Li4MnNiGe2S8 (Amm2, orthorhombic) was studied in PET-OMat-S (machine-learned potential), where its bulk elastic modulus equals 43 GPa.

IrPt2AgO6 (R3, rhombohedral) was studied in HSE06, where its calculated direct gap Eg,dir equals 0.787 eV.

C13H10N4S5 (C2, monoclinic) was studied in r2SCAN+D3(BJ), where its distance from nitrogen to the furthest atom in its first coordination sphere equals 1.451 angstrom.

Ta2MoPd9 (P4/mmm, tetragonal) (under biaxial strain of +2.4% in the (001) plane) was studied in r²SCAN, where its magnetic moment per atom equals 0.34 μ_B/atom.

Sc3Hf2ZrRu3Ir3 (Imm2) (-1.5% biaxial strain in the (010) plane) was studied in HSE06, where its density of states N(E) averaged over approximately EF ± 0.4 eV equals 0.173 states/eV per atom.

Mo2S3 (P21/m, monoclinic) was studied in mBEEF (remark: doubtful: the average over energy may be far from the value at the Fermi level itself, and can even change the other way), where its density of states N(E) averaged over approximately EF ± 0.2 eV equals 0.397 states/eV per atom.

Within r2SCAN+rVV10, W2Pb2S5Se3 (P3m1) (at 0.5 GPa) is found to have a cell volume per atom of 22.0 Å3/atom.

Within r2SCAN+D3(BJ), ordered GaI0.5Br0.5 (C2/m, monoclinic) is found to have an E_f of -0.66 eV atom⁻¹.

TiZrCN (R3m, rhombohedral) (uniaxial [1-100] strain of -1.6%) was studied in r²SCAN, where its average lateral strain equals 0.352 %.

Ag2TiSSe2 (Cmc21, orthorhombic) was studied in rSCAN (remark: doubtful: it includes the strain energy of another functional's geometry), where its E_f equals -0.69 eV atom⁻¹.

Within PBEsol, MgHg2STe2 (Cm, monoclinic) (P = 1.5 GPa) is found to have a cell volume per atom of 29.6 Å3/atom.

Within LDA, Ti2Ru8Zn3InGa2 (I4/mmm, tetragonal) is found to have a density of states N(E) averaged over approximately EF ± 0.4 eV of 1.018 states/eV per atom.